First-principles data

formula & case & method & remark & result \\
\hline
the reaction AlH2Cl* → AlHCl* + H* on Al/Cu-terminated η2-CuAl(001) (axes b < c < a) & - & RPBE//rev-vdW-DF2 & this method puts whole depositions too far uphill & reaction energy E$_{rxn}$, non-interacting separate adsorbates 0.14 eV \\
the reaction H2O* → OH* + H* on Mo(110) precovered with 2.3 acac per nm² & 1.75 nm² cell, acac: acetylacetonate & r2SCAN+rVV10//rev-vdW-DF2 & not checked against measurements; the layer rearranges into a lower form than its reference; the layer has a lower arrangement that the search missed & reaction energy E$_{rxn}$, non-interacting separate adsorbates -1.27 eV \\
As$_{2}$Se$_{3}$ with an amorphous structure & reaction Se-Se + H2 → Se-H + H-Se of one molecule with one Se-Se bond, at one 2.37 Å bond picked for a low product, with the attacked Se bonded to 1 Se and 1 As, and the leaving Se to 1 Se and 1 As at an angle of 97° to the bond & r2SCAN+rVV10 & this method missed its lab check on reaction energies; a learned potential made the glass & overall reaction energy from the free gas molecule and guest-free glass to the product (negative if downhill) 0.00 eV \\
Si$_{3}$N$_{4}$ (amorphous, surface F: 4.3 nm⁻², surface NH: 4.3 nm⁻²) & etch step (*N)2(*NH)SiF + HF(g) + HF(g) → (*N)2SiF2···*NH2 + HF(g) (HF adding across the Si-N back bond (to *NH), with a second HF as the proton's relay), Si centre, starting bond lengths Si–F 1.59 Å, Si–N 1.69, 1.80 and 1.84 Å, surface area per cell 1.16 nm² & r2SCAN+rVV10 & not checked against measurements; its edge-sharing tetrahedra may be unusually reactive; one patch of a glass that a learned potential made; one site of one small amorphous model; other bonds change too; the surface is metastable, as it has a lower form & net energy change from isolated reactants to isolated products -2.92 eV \\
amorphous Zn2SiO4 & reaction Si-O + NH3 → Si-NH2 + H-O of one molecule with one Si-O bond, lowest found in a search over such bonds & r2SCAN+rVV10 & this method missed its lab check on reaction energies; a learned potential made the glass; the search is unsure in glasses with a metal & overall reaction energy from the free gas molecule and guest-free glass to the product (negative if downhill) -0.41 eV \\
step BH$_{3}$* + F* → BH$_{2}$* + HF* on Ir(211) with a preadsorbed F coverage of 12.8 nm⁻² & cell cross-section 1.09 nm^2 & optB88-vdW//rev-vdW-DF2 & not checked against measurements; the layer rearranges into a higher form than its reference, and a lower one may exist; a bond is so stretched that an adsorbate may be little more than its pieces; an adsorbed state may be short-lived & reaction energy E$_{rxn}$, non-interacting separate adsorbates -0.68 eV \\
reaction cyclo[CH2CHCHCHCHCH]* → C6H6* + H* on Al/Ru-terminated RuAl(110) & - & RPBE//rev-vdW-DF2 & not checked against measurements & reaction energy E$_{rxn}$, non-interacting separate adsorbates -0.36 eV \\
reaction Hf(N(CH3)2)Cp(NH)* → Hf(N(CH3)2)(Cp)* + NH* on Hf/N-terminated HfN(100) & - & RPBE//rev-vdW-DF2 & this method puts whole depositions too far uphill & reaction energy E$_{rxn}$, non-interacting separate adsorbates 1.49 eV \\